[PBEsol ΔSCF on r2SCAN+rVV10 geometries] amorphous HfO2 with 6.7 OH per nm², surface Hf atom (bonded to 6 O, and to Cl of the adsorbate; 3.1 Å below the adsorbate-free surface's top heavy atom) beside intact adsorbed HfCl4, coverage 0.84 per nm² (remark: its lab check passed, but had no case like this; one small patch, and a learned potential made the glass; its calibration, in a metal, may not carry over; less sure for a transition metal in a compound): Hf 4f7/2 core ionization energy (relative to the vacuum level of the surface with no adsorbate, calibrated using one experimental peak) = 20.69 eV
[HISS] interstitial hydrogen near the interfaces of a HfO2/SiO2 bilayer dielectric on Si(001), 1.0 Å into the Si from interface 1, the upper (001) face of Si against SiO2, bonded to 2 Si at charge +1, bonded to 1 Si at charge -1, Fermi level at the VBM of Si, against H2 molecules (remark: one site in one model; probably a metastable form; not checked against measurements): E_f (q = 0) = 1.69 eV
[r2SCAN-D4//PBE0-D3(BJ)] gas-phase reaction SiH3(nBu) → SiH3 + nBu: bond strength as the dissociation enthalpy at T = 298 K = 323.1 kJ/mol
[PBEsol] half-Heusler MgNiBi (F-43m), r2SCAN structure: ballistic-limit conductance per cross-sectional area, current crossing the (001) plane = 0.654 ×10¹⁵ S/m², ballistic-limit conductance per cross-sectional area, current crossing the (110) plane = 0.646 ×10¹⁵ S/m², ballistic-limit conductance per cross-sectional area, current crossing the (111) plane = 0.670 ×10¹⁵ S/m²
[a mean-field microkinetic model on rev-vdW-DF2 (worse than guessing on published processes)] thermal ALD of Rh on Rh(111) from Rh(EtCp)(cod), then H2, doses: 10 Pa for 2 s then 100 Pa for 10 s, with 5 s purges, cod: 1,5-cyclooctadiene (remark: this model missed its lab check; the model has no sink for the precursor's carbon, so any that stays limits growth; no growth of Rh; that may be false, as this functional puts deposition too far uphill): net Rh gain per ALD cycle at a substrate temperature of 100 °C = 0.00 atoms/nm²
[HSE06-D3(BJ)//r2SCAN+rVV10] hydroxylated m-ZrO2(-111) with 4.5 × 10¹⁴ bridging OH/cm², reaction O-H* + Hf(MeCp)2Me2 → O-Hf(MeCp)2Me* + CH4 (Hf(MeCp)2Me2 = dimethylbis(methylcyclopentadienyl)hafnium), 1.33 nm² surface unit cell (remark: not checked against measurements): adsorbed-product state energy with respect to the isolated reactants = -3.01 eV, E(separated products) − E(separated reactants) = -2.88 eV, energy required to desorb the gaseous product = 0.13 eV
[transition-state theory on rev-vdW-DF2//r2SCAN+rVV10] W(110) with 3.5 F per nm² on its terrace, etch step *WF3 + *F → WF4(g) (the W is an adatom, and takes F from the terrace), 1.13 nm² cell (remark: not checked against measurements; the products lie above the transition state): lg(k/s⁻¹) for passage over the barrier at 25 °C = -3.0, lg(k/s⁻¹) for passage over the barrier at 250 °C = 3.8, lg(k/s⁻¹) for passage over the barrier at 600 °C = 7.4
[scalar-relativistic r2SCAN] an isolated pair of neutral Ar and Cs atoms, lowest electronic state found, spin-unrestricted: excess of α over β electrons at an interatomic distance of 3.5 Å = 1, excess of α over β electrons at an interatomic distance of 3.75 Å = 1
[transition-state theory on ωB97M-V//PBE0-D3(BJ)] the gas-phase reaction ZnH(NEt2) → ZnH2 + EtN=CHMe (remark: not checked against measurements): lg(k∞/s⁻¹) at T = 200 °C = -5.0, lg(k∞/s⁻¹) at T = 300 °C = -1.7, lg(k∞/s⁻¹) at T = 400 °C = 0.6
[harmonic transition-state theory on rev-vdW-DF2] Ta(CH3)Br4* → TaBr4* + CH3* on Al-terminated Al3Ta(110) (remark: this method missed its lab check on barriers): log10 of the forward rate constant in s⁻¹ at 200 °C = 9.3, log10 of the forward rate constant in s⁻¹ at 300 °C = 9.9, log10 of the forward rate constant in s⁻¹ at 400 °C = 10.2, log10 of the site-normalized backward rate constant in s⁻¹ at unit coverages, 300 °C = 0.5
[BEEF-vdW on rescaled rev-vdW-DF2 geometries] Mg substituting for one Al atom at a depth of 4.3 Å in Al/Rh-terminated RhAl(110) (remark: the same calculation in rev-vdW-DF2 missed its lab check on pure metals): substitutional energy of Mg at the Al site (μ_Mg and μ_Al from the pure solids) = 0.74 eV
[LC-ωPBE-D3(BJ)/SMD//B3LYP-D4] breaking in water of the tin–oxygen bond of Sn(OH)3-OSn(OH)3, a cluster mimicking SnO2, by NH2OH binding through its own oxygen, 3 added explicit waters, c(etchant) = 1 mol/L, via initial addition of the new group to the metal (remark: this method missed its lab check; includes the metal's uptake of water; the metal may hold too few waters; forms with a further bridge, which can be much lower, were left out): Gibbs free energy of the third intermediate (bond intact, new non-water ligand on the metal) relative to the separated reactants at 25 °C = -48.5 kJ/mol, free energy of the product complex with respect to the isolated reactants at 25 °C = -48.9 kJ/mol
[r2SCAN+rVV10] substrate-free Hf0.5Zr0.5O2 film with a thickness of 6 cation layers, cut parallel to the (100) plane of the polar Pca21 crystal, 4 H2O adsorbed for every 26 Å² of each face, alternately stacked Hf and Zr planes, polar direction parallel to c (remark: not checked against measurements; some molecules are loosely bound and turn easily; sensitive to the arrangement of H): vacuum level difference between the polar faces (positive minus negative) = -0.27 eV, ionization energy shift with respect to the bare film (referenced to the bulk band edge, average of both faces) = -2.21 eV
[transition-state theory on RPBE with PBEsol's prefactor] one Rh adatom at the A step of Ru(0001), the step with a square microfacet (remark: the same calculation in r2SCAN+rVV10 missed its lab check on barriers): terrace diffusion hop rate per path at 25 °C = 45000 s⁻¹, terrace diffusion hop rate per path at 100 °C = 1.7e+06 s⁻¹, terrace diffusion hop rate per path at 250 °C = 1.1e+08 s⁻¹, terrace diffusion hop rate per path at 400 °C = 1.1e+09 s⁻¹
[HSE06 on r2SCAN geometries] InAs:Be (F-43m, N_Be = 6.6×10²⁰ cm⁻³, 3.7% of In sites), ordered neutral dopants, r2SCAN+rVV10 lattice parameters of the pristine host, spin-orbit coupling neglected (remark: this method missed its lab check): calculated E_g(doped) − E_g(undoped), taken between host-like band edges = 0.018 eV
[LDA] aluminum-doped HfO2 in the polar Pca2_1 phase, Al on 6.25% of cation sites with compensating V_O on 1.56% of O sites, (001)-oriented film at 0% biaxial strain, single Hf30Al2O63 special quasirandom structure, lowest unconstrained polarization-switching path found for 32 formula units (remark: not checked against measurements): ferroelectric switching energy barrier = 39.8 meV per formula unit
[transition-state theory on HSE06-D3(BJ)//r2SCAN+rVV10] amorphous Al2O3 with 7.2 F per nm², ligand transfer F* + Hhfac → hfac* + HF, which hands hfac to a top Al atom (originally bonded to 2 O and 2 F), 1.11 nm² cell (remark: r2SCAN+rVV10 missed its lab check on barriers; a lower path may exist; one patch of a glass that a learned potential made; the barrier may be largely the molecule's release from another site; the surface is metastable, as it has a lower form): log10 of the rate in s⁻¹ at which a free site reacts over the barrier with the gas at 1 Torr, 250 °C = -1.2, log10 of the rate in s⁻¹ at which a free site reacts over the barrier with the gas at 1 Torr, 350 °C = -1.1, log10 of the rate constant (s⁻¹) from the adsorbed state at 150 °C = -1.6, log10 of the rate constant (s⁻¹) from the adsorbed state at 250 °C = 1.1, log10 of the rate constant (s⁻¹) from the adsorbed state at 350 °C = 3.0
[transition-state theory on optB88-vdW//r2SCAN+rVV10 (no better than guessing on published processes)] clean Ru(0001) vs. amorphous SiO2 with 4.1 OH/nm², initial uptake of RuO4 after the inhibitor (dimethylamino)trimethylsilane (100 Pa; a layer with a one-molecule gap in each cell wherever it stays), p_precursor = 10 Pa (remark: r2SCAN+rVV10 missed its lab check on sticking probabilities; first steps on ideal surfaces, not a film's selectivity; one patch of a glass that a learned potential made; the slab has a lower form; this approach missed its lab check on selectivity; uptake on Ru(0001) may be too high; uptake on SiO2 may be too high): log10 of the uptake rate ratio of Ru(0001) to SiO2 at 150 °C = 13.6, log10 of the uptake rate ratio of Ru(0001) to SiO2 at 250 °C = 12.1
[r2SCAN+rVV10 on rev-vdW-DF2 geometries] bare wurtzite ZnO(10-10), ordered monolayer of the thiol C10H5F17S (R-SH → RS* + H*, R = 1H,1H,2H,2H-perfluorodecyl, H* on a surface anion), 1.99 molecules per square nanometre, with 1 in the computational cell (remark: this kind of calculation missed its lab check; such changes were mostly too negative): work function change upon coating (vacuum level shift, no band bending) = -0.26 eV
[HSE06] In-Ga-Zn oxide (amorphous, 3:2:1 metal atomic ratio), O vacancy (charge +1; the missing O was bonded to 3 In and 1 Ga; nearest metals In at 1.9 Å, In at 2.3 Å, In at 2.5 Å, Ga at 2.8 Å and In at 3.8 Å) (remark: not checked against measurements; a learned potential made the glass; it may ionize in a larger cell): energy above the average of the two neighbouring charge states (positive values indicate a form that is never stable) = 0.49 eV
[HSE06-D3(BJ)//r2SCAN+rVV10] α-cristobalite SiO2(101) with 4.9 single silanols per nm², etch step (*O)3Si(SH) + HF(g) + H2O(g) → (*O)2SiF(SH) + *OH + H2O(g) (HF breaking the Si-O back bond, with H2O as the proton's relay), 1.63 nm² cell (remark: not checked against measurements): pre-reaction coadsorption energy of the two molecules (negative values indicate binding) = -1.32 eV, net energy change from isolated reactants to isolated products = 0.51 eV, ΔE_rxn (separated reactants → separated products, best site found) = -0.33 eV, final-state energy relative to the separated reactants (products still adsorbed) = 0.01 eV
[HISS] missing O atom near the interface of amorphous Al2O3 with amorphous SiO2, 1.2 Å into the amorphous Al2O3 from interface 1, total charge +2, reaction: H in the O vacancy + H on a nearby anion → the vacancy + H2 (remark: one path at one site in one model; the reactants have a lower arrangement; not checked against measurements): reaction energy = 0.07 eV
[ωB97M-V/SMD//B3LYP-D4] the aqueous cleavage of the Si-N bond of Si(NH2)2-NH in the ring Si(NH2)2NH(SiH2NH) (a cluster model of silicon nitride) by HF with H3O⁺, 3 further explicit waters, etchant at 1 mol/L, its parts already together, associative path (remark: this method missed its lab check; the change with temperature is unreliable; ωB97M-V's Si-N barriers are far below those from measured etch rates): Gibbs free energy of activation ΔG‡ at 80 °C for the greatest climb from the reactants or any previously reached minimum = 13.8 kJ/mol, log10 of the Eyring rate constant per bond (s⁻¹) at 80 °C and 1 M preassociated etchant = 10.8
[ωB97X-D3(BJ)] gaseous CuCp(SMe2)⁺, doublet, cation of: (cyclopentadienyl)(dimethyl sulfide)copper: center-to-ligand d_min(Cu–C) = 2.205 Å, longest center-to-ligand Cu–C distance = 2.273 Å, R_Cu–S = 2.208 Å, Cp–Cu–S bond angle = 167 °
[LAK + Boltzmann transport with a constant relaxation time] LaNi4Si (Cmmm), r2SCAN structure, axes c < a < b (remark: the same calculation in r2SCAN missed its lab check on Hall coefficients for a constant mean free path): ordinary R_H at 295 K (H ∥ a, low-field limit, negative if electron-like) = -0.352 ×10⁻¹⁰ m³/C, weak-field ordinary Hall coefficient at 295 K with the magnetic field along the b axis = 0.378 ×10⁻¹⁰ m³/C, ordinary Hall resistivity per unit field ρ_H/B at 295 K for weak B along c (negative for electron-like conduction) = -3.38 ×10⁻¹⁰ m³/C, ordinary ⟨R_H⟩ (295 K, B → 0, orientation average) = -1.12 ×10⁻¹⁰ m³/C
[r2SCAN ΔSCF on r2SCAN+rVV10 geometries] bare NiSi(010), in the setting Pnma, whose b is the shortest axis, surface Ni atom (bonded to H and 4 Si, and to Al of the adsorbate; 0.2 Å above the adsorbate-free surface's top heavy atom) beside reacted AlMe3 (split into C2H6Al (on Ni and Si) and CH3 (on Si)), coverage 0.89 per nm² (remark: its lab check passed, but had no case like this; the thin slab distorts; the surface is metastable, as it has a lower form; its calibration, in a metal, may not carry over; other products may be lower): Ni 2p3/2 core-electron binding energy (CEBE) from E_F on a scale anchored to one measured line = 853.34 eV
[ωB97X-D3(BJ)] TS for the gas-phase reaction of HF with cyclo[OSiH2OSiH2OSiH2] to give HOSiH2OSiH2OSiH2F, singlet path; second reactant: a molecular model of a siloxane ring of three Si; surface modeled: silica: breaking H–F bond length = 1.29 Å, Mayer bond order (MBO) of the H–F bond being broken = 0.34, breaking Si–O bond length = 1.81 Å, Mayer bond order (MBO) of the Si–O bond being broken = 0.73, length of the developing hydrogen–oxygen bond = 1.10 Å, MBO of the forming H–O bond = 0.59
[B2GP-PLYP-D3(BJ)//ωB97X-D3(BJ)] gas-phase dissociation GaCl3(thf) → GaCl3 + THF, thf: tetrahydrofuran (remark: not checked against measurements): BDE(0 K) = 1.30 eV
[ωB97M-V with measured sublimation enthalpies and rev-vdW-DF2's formation energy of the solid] reaction Nb(N(CH3)2)5(g) + 15/2 SiH2I2(g) → NbSi2(s) + 2 SiI4(g) + 7/2 SiI2(g) + 5 HCN(g) + 10 H2(g) + 5 CH4(g) (remark: this method missed its lab check): ΔH_r at 298 K = 7.44 eV
[r²SCAN] Cu (copper) (Fm-3m, No. 225), one fluorine atom captured by a single vacancy, nearest neighbors of F: 12 Cu: nearest F–Cu separation = 2.24 Å, distance from F to the nearest ideal Cu lattice site (vacant) = 0.39 Å
[PBEsol] Al (aluminium) (Fm-3m, No. 225), Al-site Au impurity at the edge dislocation (b = 1/2⟨110⟩), b = 1/2⟨110⟩, ξ ∥ ⟨112⟩, (111) glide plane, defect repeated periodically every 9.8 Å along the line (remark: the same calculation in r2SCAN missed its lab check): defect–dislocation binding energy, positive for attraction = 0.14 eV
[transition-state theory on rev-vdW-DF2//r2SCAN+rVV10] biaxially strained (−1.5%) clean Si(001)-(2×1), reaction SiH2Cl2(g) → SiH2Cl* + Cl* (dissociative adsorption; the two halves go to the two atoms of one dimer) at whichever two nearby dimer atoms give the lowest path (bare Si and bare Si), surface cell area 2.29 nm² (remark: r2SCAN+rVV10 missed its lab check on barriers): log10 of the rate constant in s⁻¹ from the adsorbed state at 800 °C = 11.4, log10 of the rate constant in s⁻¹ from the adsorbed state at 1000 °C = 11.5